ZnCdSSe in R3m, No. 160, (11-20) surface plane, thickness t = 6.1 Å by PET-OMAD-S+D3(BJ) (machine-learned potential) → surface energy γ 0.7 J/m2